[r2SCAN+rVV10] Tl2TcI4Br2 (C2/m): band-gap shift per unit pressure = -54.1 meV/GPa, calculated band gap volume deformation potential = 1.10 eV, calculated slope of the minimum direct gap vs. ln(V/V0) = 1.08 eV, d ln M/d ln V = 0.24, bulk modulus under hydrostatic loading = 20.4 GPa
[r2SCAN+rVV10] HoCl2F (Immm): cell volume per atom = 24 Å^3/atom